* copper chromium disulfide (space group R3m, No. 160), neutral chromium vacancy defect (Vac_Cr), pure-element reservoirs, 28-atom supercell: PET-OMat-S (machine-learned potential) defect formation energy 2.21 eV
* TiTaRuAl₅ (space group P4/mmm, No. 123), neutral ruthenium vacancy defect (Vac_Ru), pure-element reservoirs, 32-atom supercell: r2SCAN defect formation energy 1.32 eV
* Ti₂Pd₂InGa (space group P-6m2, No. 187), neutral gallium-on-indium antisite (Ga_In), pure-element reservoirs, 36-atom supercell: r2SCAN+SOC defect formation energy -0.68 eV
* rhombohedral LaGaO3 (space group R-3c), neutral La vacancy, 30-atom cell, from the pure elements: PBEsol defect formation energy 12.80 eV
* RuCu3Zn4 (space group P4/mmm), neutral Ru vacancy, 32-atom cell, from the pure elements: PET-OMat-S (machine-learned potential) defect formation energy 0.34 eV
* Zr5NbC6 (space group C2/m), neutral B interstitial, 36-atom cell, from the pure elements: r2SCAN+rVV10 defect formation energy 2.43 eV
* Hf5TiC6 (space group P-3m1), neutral C vacancy (site 2 of 3), 36-atom cell, from the pure elements: r2SCAN defect formation energy 0.93 eV
* WMoSiGe₃ (space group Amm2, No. 38), neutral tungsten-on-molybdenum antisite (W_Mo), pure-element reservoirs, 36-atom supercell: r2SCAN+SOC (remark: doubtful: it includes the strain energy of another functional's geometry) defect formation energy 0.69 eV